Simulation summary

Crystal & Case & Method & Cu–N(ring) Wiberg bond index & Lowest Cu–H2O bond order (Wiberg) & Maximum Cu–OH₂ Wiberg bond index \\
\hline
[Cu(C₆H₅N₃)₂(H₂O)₄]²⁺ complex in water & octahedral, doublet, ligand bound by 2 ring N, protonated at ring N ×2; ligand, in any protonation state: benzotriazole & ωB97M-V/SMD//B3LYP-D4 with no outer waters & 0.24 & 0.06 & 0.16 \\